DFT results

When AgZnAlF6 (P-31c, trigonal) is calculated with DFT (r2SCAN), the slope of Eg versus pressure is -53.0 meV/GPa, the theoretical volumetric deformation potential of the energy gap is 2.74 eV, the theoretical volume deformation potential of the minimum direct band gap is 2.74 eV and the K is 51.6 GPa. We ran DFT (r2SCAN) on Y4RuAu (C2/c, monoclinic) and found that its width of the energy range where the principal components of Re ε differ in sign is 0.00 eV and its interband ε2 averaged over 800–2500 nm is 36.